First-principles data

Compound, Space group, Case, Method, Remark, Result
trigonal Ba1 Ce1 I6, No. 163, -, HSE, -, calculated band gap 1.84 eV
cubic Ba1 Mg1 O6 Sr1 W1 (1 1 0) surface, No. 216, -, r²SCAN, -, surface energy σ 1.18 J m⁻²
AlB2-type TaB₂ (0001) surface, No. 191, slab: large, r²SCAN, -, DFT-r2SCAN OH adsorption energy -1.76 eV; DFT-r2SCAN OOH adsorption energy 2.45 eV; OH adsorption energy minus OOH adsorption energy with the r2SCAN meta-GGA functional -4.208 eV
triclinic In18 Mo2 Ni1 O36, No. 1, -, r2SCANh, the magnetic order is undecided, maximum local magnetic moment 0.69 μ_B; saturation magnetic polarisation Js 0.03 T; energetic preference for ferromagnetism over the lowest-lying alternative ordering 10 meV per magnetic atom
triclinic ordered Sr₀.₅Ca₀.₅AlSiN₃ (0 0 1) surface, No. 1, -, r²SCAN, -, surface energy σ 1.52 J m⁻²
orthorhombic Te2 Y3, No. 62, -, r2SCAN+rVV10, -, net magnetic moment μ 0.00 μB per atom
rhombohedral C3 N6 Sc2, No. 167, Beᵢ, r²SCAN, -, volume occupied by a single inserted Be atom -9.7 Å3; Be-induced change in net cell magnetic moment (one atom added) 2 μ_B
Ti3SnC2, P63/mmc, -, LDA, -, ΔEf -0.90 eV per atom
cubic Ge32 Os1 Si31, No. 215, -, r²SCAN, -, D_calc 4.12 g/cm³; energy relative to competing phases 68 meV per atom; E_coh 4.28 eV per atom
Mo3Zn3C, Fd-3m, -, r²SCAN, -, D_calc 9.10 g/cm³; E_coh 4.25 eV per atom; DOS at the Fermi level 0.118 per eV per atom
tetragonal Al2 Ge1 Te1, No. 122, -, r²SCAN, -, ε∞ (r2SCAN) 10.07
SrIn2O4, Pnma, -, r²SCAN, -, D_calc 6.81 g/cm³; energy relative to competing phases -65 meV per atom; E_coh 4.81 eV per atom
monoclinic Al2 Se1 Te2, No. 9, -, DD-r2SCANH with spin-orbit coupling, -, excess of the smallest direct bandgap over the fundamental bandgap at the DD-r2SCANH level 0.09 eV
orthorhombic Bi1 O4 Sc1, No. 65, -, r²SCAN, -, volume per atom 12.9 A^3/atom
rhombohedral Ce1 Rb1 Te2, No. 166, -, r2SCAN+rVV10, -, Wulff shape elongation 1; degree of flatness of the equilibrium particle shape 1.01; average surface energy of the equilibrium crystal shape 0.391 J m⁻²; E_form (5 nm NP) -1.526 eV per atom
tetragonal In7 Ir2 Y1 (1 1 8) surface, No. 139, -, r2SCAN+rVV10, -, vacuum work function 4.24 eV